- Au2SnBi (Cm): GGA-PBEsol (remark: doubtful) density of states N(E) averaged over approximately E$_{F}$ ± 0.4 eV 0.381 states/eV per atom
- cubic Li$_{6}$PO$_{5}$I (F-43m): rSCAN (remark: doubtful) hole effective mass (harmonic mean over directions) 3.670 m_0
- Na2GaI3 (C2/m), Immm order: HSE06 hybrid DFT computed band-gap energy 3.31 eV
- tetragonal Sc$_{4}$BSb$_{2}$ (I4/mmm): revTPSS density of states N(E) averaged over approximately E$_{F}$ ± 0.2 eV 0.691 states/eV per atom